Formula, Space group, System, Theory, Result, measured
β-FeB, Pnma, "double counting: fixed, bands: r2scan, kelvin: 600", "r2SCAN+DMFT at 600 K with a fixed double counting, paramagnetic", gap in the paramagnetic DMFT spectral function 0.0 eV; long-time local moment from DMFT 0.79 μ_B; instantaneous local moment (DFT+DMFT) 1.86 μ_B, "FeB (Pnma): band gap = 0 eV (a metal, no gap)"
FeNbB, P6̄2m, -, "r2SCAN+DMFT at 600 K with a fixed double counting, paramagnetic", gap in the paramagnetic DMFT spectral function 0.0 eV; maximum DMFT instantaneous local moment √⟨m_z²⟩ 1.75 μ_B; largest long-lived local moment of the paramagnet along a single axis from dynamical mean-field theory 0.43 μ_B, -
Al₂MoTi₃, P3̄m1, -, "PBEsol+DMFT at 600 K with a fixed double counting, paramagnetic", gap in the paramagnetic DMFT spectral function 0.0 eV; ratio of the DMFT effective mass to the band mass 1.20; γ per formula unit (DMFT) 6.6 mJ/(mol K²); maximum DMFT instantaneous local moment √⟨m_z²⟩ 1.68 μ_B; largest long-lived local moment of the paramagnet along a single axis from dynamical mean-field theory 0.16 μ_B, -
FeMn₂Ge₃, Cmmm, -, "PBEsol+DMFT at 600 K with a fixed double counting, paramagnetic", gap in the paramagnetic DMFT spectral function 0.0 eV; maximum DMFT instantaneous local moment √⟨m_z²⟩ 2.62 μ_B; long-time local moment from DMFT 1.99 μ_B, -
Co₁₅Fe₂La₂, R3̄m, -, "r2SCAN+DMFT at 600 K with a fixed double counting, paramagnetic", gap in the paramagnetic DMFT spectral function 0.0 eV; maximum DMFT instantaneous local moment √⟨m_z²⟩ 2.47 μ_B; long-time local moment from DMFT 1.98 μ_B, -
NbZr₄Te₄, I4/m, -, "r2SCAN+DMFT at 600 K with a fixed double counting, paramagnetic", gap in the paramagnetic DMFT spectral function 0.0 eV; ratio of the DMFT effective mass to the band mass 1.01; γ per formula unit (DMFT) 9.5 mJ/(mol K²); instantaneous local moment (DFT+DMFT) 1.599 μ_B; long-time local moment from DMFT 0.03 μ_B, -
Be₃Mn₂B₂, C2/m, -, "PBEsol+DMFT at 600 K with a fixed double counting, paramagnetic", gap in the paramagnetic DMFT spectral function 0.0 eV; ratio of the DMFT effective mass to the band mass 2.28; γ per formula unit (DMFT) 28.2 mJ/(mol K²); maximum DMFT instantaneous local moment √⟨m_z²⟩ 2.03 μ_B; long-time local moment from DMFT 0.82 μ_B, -
Mn3Fe, Pmmm, "double counting: fixed, kelvin: 600", "r2SCAN+DMFT at 600 K with a fixed double counting, paramagnetic", gap in the paramagnetic DMFT spectral function 0.0 eV; largest long-lived local moment of the paramagnet along a single axis from dynamical mean-field theory 2.59 μ_B; maximum DMFT instantaneous local moment √⟨m_z²⟩ 3.09 μ_B, -